First-principles data

compound & symmetry & case & functional & remark & result \\
\hline
FeMnTa$_2$ & P4/mmm & Co$_{\mathrm{Mn}}$ defect, substitution level 1/8 & DFT (r2SCAN) & - & density of states within about 0.4 eV of the Fermi level 0.544 states/eV per atom; spin polarisation near the Fermi level 51.32 %; net spin moment of the cell 9.188 μB; largest spin moment on one atom 1.564 μB \\
Hf4ZrC4N & R3m & - & DFT (LDA) & - & density of states within about 0.4 eV of the Fermi level 0.160 states/eV per atom \\
ordered IrGa$_{0.75}$Al$_{0.25}$ & P4/mmm & H$_{\mathrm{i}}^{×}$ defect, 32 atoms/cell & HSE03 & - & density of states within about 0.4 eV of the Fermi level 0.224 states/eV per atom \\
Y$_6$Si$_2$SbTe$_3$ & P$\bar{1}$ & Sb$_{\mathrm{Si}}^{×}$ defect, 36 atoms/cell & hybrid DFT (HSE06) & - & density of states within about 0.4 eV of the Fermi level 0.235 states/eV per atom \\
Mg4Hf2Zr2Cu3AgIn4 & Cmm2 & - & BEEF-vdW & doubtful & density of states within about 0.4 eV of the Fermi level 0.501 states/eV per atom \\
InLa$_2$Ge & Amm2 & v$_{\mathrm{Ge}}^{×}$ defect, 28 atoms/cell & r2SCAN+SOC & - & density of states within about 0.4 eV of the Fermi level 0.925 states/eV per atom \\
CaC$_6$ & P6$_3$/mmc & B$_{\mathrm{C}}$ defect, x_B = 2.08% & hybrid DFT (HSE06) & - & density of states within about 0.4 eV of the Fermi level 0.165 states/eV per atom \\
BiAg$_3$Se$_4$ & I$\bar{4}$2m & Mg$_{\mathrm{Ag}}$ defect (site 1 of 2), substitution level 1/12 & r2SCAN+SOC & - & density of states within about 0.4 eV of the Fermi level 0.512 states/eV per atom \\
GaInHf$_6$N & F$\bar{4}$3m & - & hybrid DFT (HSE06) & - & density of states within about 0.4 eV of the Fermi level 0.591 states/eV per atom \\
Pt$_2$Nb & Immm & Bi$_{\mathrm{Nb}}$ defect, substitution level 1/9 & DFT (r2SCAN) & - & density of states within about 0.4 eV of the Fermi level 0.564 states/eV per atom \\
WTa$_2$N$_3$ & P3 & v$_{\mathrm{Ta}}^{×}$ defect (6-fold site), 36 atoms/cell & r2SCAN+SOC & - & density of states within about 0.4 eV of the Fermi level 0.199 states/eV per atom \\
alpha-WP$_2$ & - & P$_{\mathrm{i}}^{×}$ defect, 36 atoms/cell & BEEF-vdW & - & density of states within about 0.4 eV of the Fermi level 0.320 states/eV per atom \\
ScTi2PtN & I4/mcm & neutral Sc vacancy, 30-atom cell & DFT (PBEsol) & - & density of states within about 0.4 eV of the Fermi level 0.698 states/eV per atom \\
FeNb$_4$Ta$_3$ & P4/mmm & vanadium at the niobium position (14-fold site), substitution level 1/16 & DFT (PBEsol) & - & density of states within about 0.4 eV of the Fermi level 1.097 states/eV per atom; spin polarisation near the Fermi level 2.24 %; net spin moment of the cell 1.922 μB; largest spin moment on one atom 1.070 μB \\
SnMgCa & P4/nmm & Bi$_{\mathrm{Sn}}$ defect, substitution level 1/8 & DFT (PBEsol) & - & density of states within about 0.4 eV of the Fermi level 0.356 states/eV per atom \\
ZrIr5P & P4/mmm & - & DFT (LDA) & - & density of states within about 0.4 eV of the Fermi level 0.613 states/eV per atom \\
Al$_3$Ga$_2$O$_8$ & C2/m & - & DFT (r2SCAN) & - & density of states within about 0.4 eV of the Fermi level 0.383 states/eV per atom \\
Ni3Fe & P63/mmc & Al substituting for Fe, 1 in 6 & HSE12 & - & density of states within about 0.4 eV of the Fermi level 0.227 states/eV per atom; spin polarisation near the Fermi level -17.23 %; net spin moment of the cell 28.92 μB; largest spin moment on one atom 3.543 μB \\
Mg5Rh4Ga2 & P-1 & - & DFT (PBEsol) & - & density of states within about 0.4 eV of the Fermi level 0.270 states/eV per atom \\
La5SiTe4 & I4/m & Y substituting for La (next to 2 Si and 4 Te), 1 in 20 & DFT (r2SCAN) & - & density of states within about 0.4 eV of the Fermi level 0.537 states/eV per atom \\
PtRhSr$_6$ & P$\bar{3}$1c & - & r2SCAN+SOC & - & density of states within about 0.4 eV of the Fermi level 0.601 states/eV per atom \\
Pd$_6$YLa & P4/mmm & Ca$_{\mathrm{Y}}$ defect, substitution level 1/4 & DFT (PBEsol) & - & density of states within about 0.4 eV of the Fermi level 0.580 states/eV per atom \\
Cu$_4$PtMg & F$\bar{4}$3m & Cu$_{\mathrm{Mg}}^{×}$ defect, 24 atoms/cell & HSE12 & - & density of states within about 0.4 eV of the Fermi level 0.253 states/eV per atom \\
BaIrGa6 & P4/mmm & - & DFT (PBEsol) & - & density of states within about 0.4 eV of the Fermi level 0.393 states/eV per atom \\
GaZnPdSr & R3m & Pd$_{\mathrm{Ga}}^{×}$ defect, 32 atoms/cell & DFT (r2SCAN) & - & density of states within about 0.4 eV of the Fermi level 0.436 states/eV per atom \\
InAgSe$_2$ & R$\bar{3}$m & - & WC & - & density of states within about 0.4 eV of the Fermi level 0.351 states/eV per atom \\
La3In3Ga & P-1 & - & DFT (LDA) & - & density of states within about 0.4 eV of the Fermi level 0.905 states/eV per atom \\
Pt$_7$CaSb$_2$P$_2$ & I4/mmm & - & SCAN+rVV10 & - & density of states within about 0.4 eV of the Fermi level 0.348 states/eV per atom \\
MoSi7C8 & P3m1 & - & DFT (LDA) & - & density of states within about 0.4 eV of the Fermi level 0.118 states/eV per atom \\
Cu$_4$Co$_3$ & R3m & - & WC & - & density of states within about 0.4 eV of the Fermi level 0.722 states/eV per atom; spin polarisation near the Fermi level -51.84 %; largest spin moment on one atom 1.576 μB \\
Y$_5$S$_7$ & C2/m & Se$_{\mathrm{S}}$ defect (site 2 of 4), substitution level 1/21 & DFT (r2SCAN) & - & density of states within about 0.4 eV of the Fermi level 0.160 states/eV per atom \\
AlZn$_7$ & Fm$\bar{3}$m & Ge$_{\mathrm{Al}}$ defect, substitution level 1/4 & DFT (r2SCAN) & - & density of states within about 0.4 eV of the Fermi level 0.294 states/eV per atom \\